Simulation summary

orthorhombic Ba2AlGe2 (Ibam), species: Ge; r2SCAN; energy released by reaction with elemental solid Ge 0.62 eV per Ge atom; first-step mass gain due to Ge uptake 8.1 %